Simulation summary

r2SCAN run on copper (Fm-3m), one nitrogen atom captured by a single vacancy, N next to 5 Cu finished: shortest N-Cu distance = 1.89 Å, distance of N from the nearest ideal Cu site (a vacated one) = 1.63 Å